Computed values

Q: What does PBEsol give for the Ta_Ti defect in TiV2 in #227 (1/8 substitution)?
A: The density of states within about 0.4 eV of the Fermi level is 2.016 states/eV per atom.

Q: What does r2SCAN give for the Si_O defect (next to 1 Ir) in Ba2IrO4 in #139 (1/20 substitution)?
A: The lattice constant a is 4.040 Å, the lattice constant c is 13.70 Å, the mean distance from the doped site to its nearest neighbour is 2.151 Å and the change in volume per atom is 4.155 %.

Q: What does r2SCAN give for FrAg2CuS2 in #12?
A: The lattice constant a is 9.586 Å, the lattice constant b is 5.914 Å, the lattice constant c is 6.573 Å, the density is 5.050 g/cm³, the mean distance to the nearest neighbour is 2.486 Å and the mean distance from S to its 3 nearest neighbours is 2.310 Å.

Q: What does r2SCAN give for TaV3Pd4 in #107?
A: The volume is 14.8 Å³ per atom.

Task: estimate the r2SCAN result for the Zr_Y defect in Ca4Y3ScTe8 in #166 (1/6 substitution).
Answer: density of states within about 0.4 eV of the Fermi level 0.438 states/eV per atom

Task: estimate the r2SCAN+SOC result for LiZrRhPb(110) surface in #216 (film 6.9 angstroms in thickness).
Answer: surface energy 1.43 J/m²

Q: What does HISS give for AsNbO4 in #7?
A: The calculated widest gap near the Fermi level is 3.740 eV and the calculated gap between filled and empty levels is 3.740 eV.

Task: estimate the HSE06 result for the neutral Ir_Sn defect (site 2 of 3) in Sr2Ir3AgSn4 in #115 (30-atom cell, chemical potentials of the pure elements) (remark: doubtful: it includes the strain energy of another functional's geometry).
Answer: formation energy 1.87 eV